Simulation summary

Within DFT (PBEsol), Nb2TiWS8 (space group Cm) is found to have a formation enthalpy of -0.8 eV per atom.

Ge4Ni3Pt (space group No. 123) was studied in DFT (r2SCAN), where its average volume per atom equals 13 Å³ per atom.

ordered Mg0.25Zn0.75O (space group No. 156) (uniaxially strained by +0.8% along [1-100]) was studied in DFT-LDA, where its average strain perpendicular to the loading direction equals -0.302 %.

Ge2MgSnTe5 (space group No. 156) (uniaxially strained by -1% along [0001]) was studied in rev-vdW-DF2, where its average strain perpendicular to the loading direction equals 0.368 %.